First-principles data

compound  space group  system  theory  remark  result
Cu3Ta  Fm-3m, #225  -  DFT-LDA  -  mean density of states in a window of roughly ±0.2 eV centred on EF 0.365 states/eV per atom; mean carrier speed at the Fermi energy 4.491 10⁵ m/s
KNi2Se2  I4/mmm, #139  -  r2SCAN meta-GGA  -  mean density of states in a window of roughly ±0.2 eV centred on EF 1.117 states/eV per atom
As3Pd4Sr2  I-4m2, #119  -  GGA-PBEsol  -  mean density of states in a window of roughly ±0.2 eV centred on EF 0.463 states/eV per atom
MgCuAs  I41md  -  r2SCAN-L  -  mean density of states in a window of roughly ±0.2 eV centred on EF 0.281 states/eV per atom
fluorite-type iron disilicide  -  -  OFR2  -  mean density of states in a window of roughly ±0.2 eV centred on EF 0.869 states/eV per atom; mean carrier speed at the Fermi energy 4.195 10⁵ m/s
Ti3TaNb2GeSi2  Amm2  -  DFT-LDA  -  mean density of states in a window of roughly ±0.2 eV centred on EF 0.833 states/eV per atom
Ag7In  Fmmm, #69  -  r2SCAN meta-GGA  -  mean density of states in a window of roughly ±0.2 eV centred on EF 0.274 states/eV per atom
Ni4Pt  I4/m, #87  +2.4% isotropic strain within the (001) plane  WC  -  mean density of states in a window of roughly ±0.2 eV centred on EF 1.526 states/eV per atom; spin polarisation near the Fermi level -72.86 %; largest local magnetic moment (spin contribution) 0.667 μ_B
MnSb2Ti  P-3m1, #164  -  HSE06 hybrid DFT  -  mean density of states in a window of roughly ±0.2 eV centred on EF 0.228 states/eV per atom; spin polarisation near the Fermi level -15.90 %; polycrystalline shear modulus in the Voigt-Reuss-Hill approximation 42.09 GPa; E_Hill 105.0 GPa; elastic stiffness c11 112.1 GPa; elastic stiffness c12 47.93 GPa
MoSe6W  P4mm, #99  -  LAK  doubtful  mean density of states in a window of roughly ±0.2 eV centred on EF 0.275 states/eV per atom
AsCMo3  Cmcm, #63  +0.5% isotropic strain within the (001) plane  GGA-PBEsol  -  mean density of states in a window of roughly ±0.2 eV centred on EF 0.729 states/eV per atom; E(ε) − E(0) 0.812 meV per atom; ⟨σ∥⟩ (tension positive) 1.854 GPa
C3Ti2V2  R3m, #160  -  WC  -  mean density of states in a window of roughly ±0.2 eV centred on EF 0.503 states/eV per atom